Q: What does vdW-DF-cx give for ZnCdS2 in No. 115 (+0.8% biaxial strain in the (110) plane)?
A: The strain energy per atom is 0.556 meV/atom and the average in-plane stress (tensile positive) is 0.461 GPa.

Q: What does r2SCAN+rVV10 give for PtGe2O4 in No. 14?
A: The electron band mass is 0.43 m_e.

Q: What does rVV10 give for C3H7NO2 in No. 2 (remark: doubtful: two programs disagree under rVV10)?
A: The mh* (harmonic average over directions) is 7.609 m_e.

Task: estimate the r2SCAN result for Sn5SiC4 in Cm.
Answer: volume per atom 17.3 Å³/atom